DFT results

Q: What does optB88-vdW//r2SCAN+rVV10 give for the reaction Ir(MeCp)(chd) → C12H14Ir* + H* (by C-H scission; Ir(MeCp)(chd) = (1,3-cyclohexadiene)(methylcyclopentadienyl)iridium) at a full inhibitor layer of aniline (bound by aniline → C6H6N* + ½ H2; 5.4 per nm²), less one molecule per cell, on pristine Cu(111) (1.48 nm² cell) (remark: not checked against measurements)?
A: The transition-state energy relative to the separated reactants is 2.15 eV, the activation energy from the adsorbed state is 2.94 eV, the increase in TS energy caused by the inhibitor, relative to the uninhibited surface, each at its best site is 1.76 eV and the ΔE_rxn (separated reactants → adsorbed products) is 1.70 eV.

Q: What does r2SCAN+rVV10 give for the reaction [CH3O3S]* + Ru(tmm)(CO)3 → [CH3O3S]Ru(tmm)(CO)2* + CO (Ru(tmm)(CO)3 = tricarbonyl(trimethylenemethane)ruthenium) at a full inhibitor layer of methanesulfonic acid (bound by MeSO3H → CH3SO3* + ½ H2; 5.6 per nm²), less one molecule per cell, on bare TiN(100) surface (1.78 nm² cell) (remark: not checked against measurements; from a constrained structure, not a true saddle; its electronic state is in doubt)?
A: The transition-state energy relative to the separated reactants is 1.23 eV and the activation energy from the adsorbed state is 2.05 eV.

Task: estimate the HSE06-D3(BJ)//r2SCAN+rVV10 result for the reaction Hf(NMe2)4 → HfC8H24N4(H)* (in which the surface's O-H bond parts, with what it took from the surface in brackets; Hf(NMe2)4 = tetrakis(dimethylamido)hafnium) at a full inhibitor layer of 1-hexyne (bound by BuCCH + OH* → C6H9* + H2O; 5.0 per nm²), less one molecule per cell, on a-HfO2 with a surface OH coverage of 6.7 per nm² (1.19 nm² cell) (remark: not checked against measurements; from a constrained structure, not a true saddle; one patch of a glass that a learned potential made; the top may be a constrained point on the way into the layer).
Answer: transition-state energy relative to the separated reactants -0.42 eV

Task: estimate the ωB97M-V//r2SCAN+rVV10 result for the reaction [C6H5O]* + Ru(EtCp)2 → EtCp* + [C6H5O]Ru(EtCp) (Ru(EtCp)2 = bis(ethylcyclopentadienyl)ruthenium) at a full inhibitor layer of phenol (bound by phenol + OH* → C6H5O* + H2O; 4.1 per nm²) on a-SiO2 with a surface OH coverage of 4.1 per nm² (1.45 nm² cell) (remark: not checked against measurements; from a constrained structure, not a true saddle; one patch of a glass that a learned potential made; the slab has a lower form).
Answer: transition-state energy relative to the separated reactants 4.63 eV and activation energy from the adsorbed state 5.71 eV